Simulation summary

Within SevenNet-l3i5 (machine-learned potential), rhombohedral Mn$_{2}$Fe$_{2}$Co [R3m] is found to have an elastic stiffness coefficient c$_{44}$ of 86.50 GPa, a Poisson's ratio (Voigt–Reuss–Hill average) of 0.348, a longitudinal wave velocity of the polycrystalline aggregate of 7.137 km s⁻¹, a polycrystalline transverse sound velocity of 3.445 km s⁻¹ and a θ$_{D}$ from the mean sound velocity of 521.6 K. A (110) slab of tetragonal YbPb [P4/mmm] (10.0 Å film) was studied in PBEsol, where its vacuum work function equals 3.2 eV. Within rigid-ion Morse (force field), a (010) slab of monoclinic Gd$_{2}$Si$_{2}$O$_{7}$ [P2$_{1}$/c] (11.0 Å film) is found to have a surface energy γ of 1.0 J/m². Within PBEsol, the (010) surface of orthorhombic ZnGeN2 [Pna21] (12.8 Å film) is found to have a VBM depth below vacuum of 6.1 eV. The S$_{B}$ defect (site 2 of 2) in hexagonal TaNb$_{2}$AlB$_{8}$ [P6/mmm] (1 in 32) was studied in r2SCAN+SOC, where its density of states within about 0.4 eV of the Fermi energy equals 0.278 states/eV per atom. Within r2SCAN, Ir substituting for V in WV2O6 [P42/mnm] (1 in 8) is found to have a length of lattice vector a of 4.644 Å, a lattice parameter c of 8.826 Å, a mean dopant-site bond length (CN = 6) of 2.025 Å and a relative change in volume per atom of 0.541 %. The (010) surface of BeZnSe2 [Pmc21] (13.2 Å film) was studied in TASK, where its EA equals 2.1 eV. Within BEEF-vdW, a (110) slab of tetragonal CaY$_{8}$ [I4/mmm] (15.0 Å film) (remark: doubtful: it includes the strain energy of another functional's geometry) is found to have a surface energy γ of 1.1 J/m². The Sc$_{i}^{0}$ defect in monoclinic Sc$_{2}$Ga$_{2}$GeO$_{8}$ [C2/m] (26-atom cell) was studied in SCAN+rVV10, where its total spin moment m$_{s}$ of the cell equals 1 μB and its largest atomic spin magnetic moment equals 0.269 μB. The V$_{Se}^{0}$ defect (site 5 of 5) in trigonal Hf$_{2}$TaSSe$_{5}$ [P3m1] (36-atom cell) was studied in r2SCAN+D3(BJ)-ATM, where its density of states within about 0.4 eV of the Fermi energy equals 0.358 states/eV per atom. A (101) slab of tetragonal Pd$_{2}$Al [I4/mmm] (14.1 Å film) was studied in PBEsol, where its vacuum work function equals 4.5 eV. tetragonal Rb$_{2}$TeBr$_{4}$I$_{2}$ [I4/m] was studied in AM05, where its theoretical E$_{g}$ equals 1.8 eV. Within MEAM (force field), a (11-20) slab of rhombohedral Mn$_{2}$Fe$_{4}$Ni [R-3m] (6.0 Å film) is found to have a surface energy γ of 2.1 J/m². Within rev-vdW-DF2, tetragonal MgY$_{3}$Ag$_{4}$ [P4/mmm] is found to have a density of states within about 0.4 eV of the Fermi energy of 0.770 states/eV per atom. Within r2SCAN+SOC, W substituting for Zr in Zr [Fm-3m] (1 in 27) is found to have a substitution energy of 1.3 eV. Within r2SCAN, the (11-20) surface of Ba2SrSb2 [P-3m1] (8.6 Å film) is found to have a mean nearest-neighbour distance of 3.367 Å, a height difference between the highest and lowest nuclei in the film of 6.386 Å and a smallest interatomic separation of 3.323 Å.